Simulation summary

Calculations on the (100) ordered Ba0.5Sr0.5Hf0.5Zr0.5O3 surface (I-4) (8.8 Å slab) with MACE-MPA-0 (machine-learned potential) yield a surface formation energy of 1.1 J/m^2.
With GGA-PBE, we obtain for the (110) CoNiCu surface (I4mm) (7.0 Å slab) (remark: doubtful: it includes the strain energy of another functional's geometry) a surface formation energy of 2.3 J/m^2.
Calculations on the (11-20) ordered In0.5Ga0.5P0.5Sb0.5 surface (P3m1) (4.2 Å slab) with GGA-PBE (remark: doubtful: it includes the strain energy of another functional's geometry) yield a surface formation energy of 0.2 J/m^2.
With BLYP, we obtain for the (0001) hexagonal VSi2 surface (10.5 Å slab) (remark: doubtful: it includes the strain energy of another functional's geometry) a surface formation energy of 1.5 J/m^2.
With GGA-PBE, we obtain for the (0001) HgSn3 surface (P63/mmc) (11.0 Å slab) (remark: doubtful: it includes the strain energy of another functional's geometry) a surface formation energy of 0.2 J/m^2.
Calculations on the (100) AgCu2Al3 surface (C2) (6.8 Å slab) with GGA-PBEsol yield a surface formation energy of 0.7 J/m^2.
With r²SCAN, we obtain for the (11-20) LiSn2As2 surface (R-3m) (8.0 Å slab) (remark: doubtful: it includes the strain energy of another functional's geometry) a surface formation energy of 0.6 J/m^2.
Calculations on the (100) HfNi2Si2 surface (I4/mmm) (3.7 Å slab) with PW91 (remark: doubtful: it includes the strain energy of another functional's geometry) yield a surface formation energy of 2.0 J/m^2.
With PET-OMAD-S (machine-learned potential), we obtain for the (010) surface of YNbSi4 (Amm2) (5.5 Å film) a surface formation energy of 1.8 J/m^2.
With PET-OMat-S (machine-learned potential), we obtain for the (010) surface of Co3NiSi2 (P21/m) (7.3 Å film) a surface formation energy of 2.3 J/m^2.
Calculations on the (001) TaNO surface (C2/m) (12.8 Å slab) with r²SCAN (remark: doubtful: it includes the strain energy of another functional's geometry) yield a surface formation energy of 1.2 J/m^2.
With GGA-PBEsol, we obtain for the (101) surface of Ir2Cu (I4/mcm) (8.8 Å film) a surface formation energy of 1.7 J/m^2.
With revPBE, we obtain for the (11-20) ordered In0.2Al0.8Sb surface (R3m) (6.7 Å slab) (remark: doubtful: it includes the strain energy of another functional's geometry) a surface formation energy of 0.5 J/m^2.
Calculations on the (100) BaAl4 surface (I4/mmm) (4.6 Å slab) with GGA-PBE yield a surface formation energy of 0.8 J/m^2.
With GGA-PBE, we obtain for the (001) ScAg2 surface (I4/mmm) (13.5 Å slab) a surface formation energy of 1.3 J/m^2.
Calculations on the (11-20) TaSiC2 surface (R3m) (8.0 Å slab) with MACE-MPA-0 (machine-learned potential) yield a surface formation energy of 1.7 J/m^2.
With LDA, we obtain for the (100) surface of NaAuO2 (C2/m) (8.9 Å film) (remark: doubtful: it includes the strain energy of another functional's geometry) a surface formation energy of 0.3 J/m^2.
Calculations on the (110) TiSiO4 surface (Imm2) (14.6 Å slab) with GGA-PBEsol yield a surface formation energy of 1.3 J/m^2.
With GGA-PBEsol, we obtain for the (101) face of tetrataenite (NiFe) (6.2 Å slab) (remark: doubtful: it includes the strain energy of another functional's geometry) a surface formation energy of 2.5 J/m^2.
Calculations on the (110) surface of Si2N2O (Cmc21) (14.1 Å film) with CHGNet 0.3.0 (machine-learned potential) yield a surface formation energy of 1.6 J/m^2.
With SevenNet-0 (machine-learned potential), we obtain for the (010) surface of α-TiO (C2/m) (4.1 Å film) a surface formation energy of 0.7 J/m^2.
With GGA-PBEsol, we obtain for the (11-20) Sn2GeSeTe2 surface (P3m1) (4.3 Å slab) (remark: doubtful: it includes the strain energy of another functional's geometry) a surface formation energy of 0.3 J/m^2.
Calculations on the (001) rutile HfO2 surface (6.4 Å slab) with LDA (remark: doubtful: it includes the strain energy of another functional's geometry) yield a surface formation energy of 1.9 J/m^2.
Calculations on the (001) MoSi2-type Au2Al surface (I4/mmm) (13.1 Å slab) with GGA-PBEsol yield a surface formation energy of 1.5 J/m^2.